According to r2SCAN+rVV10, orthorhombic FrAmI₃ (space group Cmcm, orthorhombic) has an average electron effective mass of 0.51 m_e.